First-principles data

compound; space group; system; theory; result; observed
Cu2O; P43212; -; r²SCAN+rVV10; E_form -0.3 eV per atom; Cu2O (cuprite, Pn-3m): formation enthalpy -169 kJ/mol (298 K)
Cd₂HgS₂Te; Imm2; +3% biaxial strain in the (010) plane, other dimensions held; hybrid DFT (HSE06); theoretical energy gap 0.8 eV; -
ordered Mg₀.₂₅Hg₀.₂₅Zn₀.₅S; I4̄2m; -; DFT (r2SCAN); "lowest zone-center optical phonon frequency (negative if imaginary) 52.61 cm⁻¹; mean κ_lat (T = 300 K) 3.903 W m-1 K-1; basal-plane (⊥ c) lattice thermal conductivity at T = 300 K 4.177 W m-1 K-1; c-axis phonon thermal conductivity κph at T = 300 K 3.356 W m-1 K-1; κl,avg (300 K, no isotope scattering) 3.981 W m-1 K-1"; -
SrLaZn2Si2; C2/m; -; DFT (r2SCAN); cell volume per atom 23 Å^3/atom; -